{"formula": "Ba2SrMg", "sg": "P4/mmm", "case": "(110) surface, 9.2 Å film", "xc": "MS0", "remark": "doubtful", "density of states within about 0.2 eV of the Fermi energy [states/eV per atom]": 1.347}